We ran r²SCAN on ZrCuSiAs (P4/nmm) and found that its net spin moment is 0.00 μB/atom. We ran HSE06+D3 on Cu2HgSnTe2S2 (No. 5) and found that its net spin moment is 0.00 μB/atom. We ran r2SCAN+rVV10 on Y$_3$CoO$_6$ (Cmc2$_1$) (remark: the magnetic order is undecided) and found that its net spin moment is 0.40 μB/atom. We ran r²SCAN on Hf$_2$Pd$_3$Zn (P$\bar{3}$m1) and found that its net spin moment is 0.00 μB/atom. We ran r2SCAN+rVV10 on Ga$_2$BiTe (P$\bar{3}$m1) and found that its net spin moment is 0.00 μB/atom. We ran r²SCAN on Cs$_3$CaEu$_4$Mo$_8$O$_{32}$ (P1) (remark: the magnetic order is undecided) and found that its net spin moment is 0.52 μB/atom. When ilmenite-type manganese metagermanate (R$\bar{3}$) is calculated with r²SCAN, the net spin moment is 0.00 μB/atom. When YAlN$_2$ (Pmc2$_1$) is calculated with HSE, the net spin moment is 0.00 μB/atom. When TiSe$_5$ (Cmcm) is calculated with vdW-DF3-opt2, the net spin moment is 0.00 μB/atom. When YInTe3 (R3m) is calculated with r2SCAN+rVV10, the net spin moment is 0.00 μB/atom. When Sc5TiN6 (C2/m) is calculated with r²SCAN, the net spin moment is 0.00 μB/atom. We ran r²SCAN on La$_2$Sc$_2$O (P4/mmm) and found that its net spin moment is 0.00 μB/atom. We ran r2SCAN+rVV10 on Ag2CdGeS4 (Pna21) and found that its net spin moment is 0.00 μB/atom. We ran r²SCAN on InSbTe (P2$_1$/m) and found that its net spin moment is 0.00 μB/atom. When K24Ag7InF48 (P-1) is calculated with r²SCAN (remark: the magnetic order is undecided), the net spin moment is 0.07 μB/atom. When Y$_3$Zr$_2$N$_4$ (P$\bar{3}$m1) is calculated with r2SCAN+D4, the net spin moment is 0.00 μB/atom. When lithium beryllium silicate (I$\bar{4}$) is calculated with r²SCAN, the net spin moment is 0.00 μB/atom. We ran r²SCAN on Ca$_7$Sb$_3$O$_2$ (I4/mmm) and found that its net spin moment is 0.00 μB/atom. We ran r²SCAN on Sc6CoNi2 (Immm) and found that its net spin moment is 0.00 μB/atom. We ran r²SCAN on TlIn$_7$(AsF$_6$)$_8$ (R$\bar{3}$) and found that its net spin moment is 0.00 μB/atom. When Tl$_3$AsSe$_4$ (Pnma) is calculated with r2SCAN+rVV10, the net spin moment is 0.00 μB/atom. When Zr$_3$Ga (Pm$\bar{3}$m) is calculated with r²SCAN, the net spin moment is 0.00 μB/atom. When Al2BDyFe2 (P4/mmm) is calculated with r²SCAN (remark: 4f moments left out), the net spin moment is 0.00 μB/atom. We ran r2SCAN+rVV10 on RhGa$_{15}$Ge$_4$Sb$_8$Te$_4$ (Cm) and found that its net spin moment is 0.00 μB/atom. We ran r2SCAN+rVV10 on Mg(CH$_5$N$_3$)$_6$(BH$_4$)$_2$ (R$\bar{3}$) and found that its net spin moment is 0.00 μB/atom. When ordered Mg$_2$In$_{0.125}$Ga$_{0.875}$PN$_4$ (Cm) is calculated with r2SCANh, the net spin moment is 0.00 μB/atom. We ran HSE on Li$_7$NbP$_4$ (P$\bar{4}$3m) and found that its net spin moment is 0.00 μB/atom. When Sr$_2$PbTeO$_6$ (C2/m) is calculated with HSE, the net spin moment is 0.00 μB/atom. When SrTi$_2$Bi$_2$O (P4/mmm) is calculated with r²SCAN, the net spin moment is 0.00 μB/atom. When Tm$_2$Pd$_3$In (P$\bar{3}$m1) is calculated with r²SCAN (remark: 4f moments left out), the net spin moment is 0.00 μB/atom. When InTe$_2$Se (P2$_1$/m) is calculated with r2SCAN+rVV10, the net spin moment is 0.00 μB/atom. When Nb$_4$NiSi (P4/mcc) is calculated with r2SCAN+rVV10, the net spin moment is 0.00 μB/atom.